Simulation summary

## Ba₂AuSn (space group P2₁/m, no. 11)
DFT (r2SCAN) results
ρλ product along the least favorable axis: 74.6 ×10⁻¹⁶ Ω m²

## BaAgGa₂Al (space group I-4m2, no. 119)
DFT (r2SCAN) results
ρλ product along the least favorable axis: 17.7 ×10⁻¹⁶ Ω m²

## Ti₆CrGa₅ (space group Immm, no. 71)
DFT (r2SCAN) results
ρλ product along the least favorable axis: 35.8 ×10⁻¹⁶ Ω m²
degree of transport spin polarisation: 15 %

## V₇Ni (space group I4/mmm, no. 139)
DFT (r2SCAN) results
ρλ product along the least favorable axis: 15.2 ×10⁻¹⁶ Ω m²

## Hf4MnRu3 (space group Pmmm)
DFT (r2SCAN) results
ρλ product along the least favorable axis: 21.3 ×10⁻¹⁶ Ω m²
degree of transport spin polarisation: 3 %

## CaHf₂ZrN₄ (space group Imma, no. 74)
DFT (r2SCAN) results
ρλ product along the least favorable axis: 15.3 ×10⁻¹⁶ Ω m²

## TaNb14Rh (space group P4/mmm)
DFT (r2SCAN) results
ρλ product along the least favorable axis: 6.66 ×10⁻¹⁶ Ω m²

## Mg₄Ir₂GeSi (space group P-6m2, no. 187)
DFT (r2SCAN) results
ρλ product along the least favorable axis: 231 ×10⁻¹⁶ Ω m²

## La₄RuAu₃ (space group Pm, no. 6)
DFT (r2SCAN) results
ρλ product along the least favorable axis: 27.2 ×10⁻¹⁶ Ω m²

## Sc₂TiZnC (space group P4/mmm, no. 123)
DFT (r2SCAN) results
ρλ product along the least favorable axis: 76.9 ×10⁻¹⁶ Ω m²

## Zr₂Pd₃Pt₄ (space group C2/m, no. 12)
DFT (r2SCAN) results
ρλ product along the least favorable axis: 24.5 ×10⁻¹⁶ Ω m²

## WPt₈Zn₂ (space group C2/m, no. 12)
DFT (r2SCAN) results
ρλ product along the least favorable axis: 26.0 ×10⁻¹⁶ Ω m²

## La₂Al₇ (space group P-3m1, no. 164)
DFT (r2SCAN) results
ρλ product along the least favorable axis: 35.9 ×10⁻¹⁶ Ω m²

## ZrAu (space group P4/mmm)
DFT (r2SCAN) results
ρλ product along the least favorable axis: 9.44 ×10⁻¹⁶ Ω m²

## Bi₆SbO₁₂ (space group R-3, no. 148)
DFT (r2SCAN) results
ρλ product along the least favorable axis: 55.1 ×10⁻¹⁶ Ω m²

## MnPdPt₂ (space group I4/mmm, no. 139)
DFT (r2SCAN) results
ρλ product along the least favorable axis: 14.0 ×10⁻¹⁶ Ω m²